First-principles data

Ti2GeO6 (C2/c), (110) surface, 7.7 Å film / HSEsol / calculated band-gap energy: 5.27 eV
Mg3Y3PtPd2 (P-62m, #189) / PBEsol / calculated band-gap energy: 0.00 eV